At the r2SCAN level, CaMg4 (space group I4/m) shows a width of hyperbolic range of 0.00 eV and a mean interband ε2 from 800 to 2500 nm of 59.
At the r2SCAN level, Sr$_{2}$Pt$_{4}$GaSn$_{3}$ (space group No. 115) shows a width of hyperbolic range of 0.00 eV and a mean interband ε2 from 800 to 2500 nm of 37.